Calculated properties

rev-vdW-DF2 predicts that splitting of surface-bound Ir(CH<sub>3</sub>C(O)CHC(CH<sub>2</sub>)O)(C<sub>2</sub>H<sub>4</sub>)<sub>2</sub> into surface-bound Ir(C<sub>2</sub>H<sub>4</sub>)<sub>2</sub> and CH<sub>3</sub>C(O)CHC(CH<sub>2</sub>)O on iridium(100) (remark: this method puts whole depositions too far uphill; a bond is so stretched that an adsorbate may be little more than its pieces) has a ΔE<sub>rxn</sub> (species adsorbed separately) of -0.87 eV.